r2SCAN+rVV10 predicts that Ge2MoS7 in C2/m has a volume per atom of 22 Å^3/atom.
r2SCAN+rVV10 predicts that triclinic SnWO5 in #2 has a volume per atom of 12 Å^3/atom.
r2SCAN meta-GGA predicts that trigonal LaYGa2O6 in #157 has a volume per atom of 13 Å^3/atom.
r2SCAN+rVV10 predicts that triclinic Li(CF4)2(PF6) in #2 has a volume per atom of 12 Å^3/atom.
r2SCAN meta-GGA gives orthorhombic Pd2VSe4 in #55 a volume per atom of 20 Å^3/atom.
r2SCAN+U predicts that CaNiScO4 in Pnma has a volume per atom of 13 Å^3/atom.
r2SCAN meta-GGA predicts that monoclinic GaSiO2(BO3) in #14 has a volume per atom of 11 Å^3/atom.
r2SCAN+U gives orthorhombic SrFeSi2O6 in #61 a volume per atom of 12 Å^3/atom.
r2SCAN meta-GGA predicts that LaCuAl3 in I4mm has a volume per atom of 20 Å^3/atom.
r2SCAN meta-GGA gives Zn2BeO3 in P21/c a volume per atom of 10 Å^3/atom.
r2SCAN meta-GGA gives triclinic CaPt2O5 in #2 (no spin) a volume per atom of 13 Å^3/atom.
r2SCAN meta-GGA gives trigonal Ga2Ge7 in #164 a volume per atom of 22 Å^3/atom.
r2SCAN meta-GGA gives cubic Al4GeC2 in #227 a volume per atom of 14 Å^3/atom.
r2SCAN meta-GGA gives trigonal PdHfO4 in #164 a volume per atom of 12 Å^3/atom.
r2SCAN meta-GGA predicts that hexagonal YNb3O6 in #182 has a volume per atom of 13 Å^3/atom.
r2SCAN meta-GGA predicts that monoclinic ThAu2P2 in #12 has a volume per atom of 21 Å^3/atom.